DFT results

With r²SCAN+rVV10, we obtain for monoclinic ThCu₂Cs₂Se₄ in #12 a density-of-states mass of conduction electrons of 1.1 m₀, an effective conduction band density of states (300 K) of 2.9e+19 cm⁻³, a CB1–CB2 separation of 0.95 eV, a mh* of 1.1 m₀, a hole DOS effective mass of 2.9 m₀ and an effective density of states in the valence band at 300 K of 1.3e+20 cm⁻³.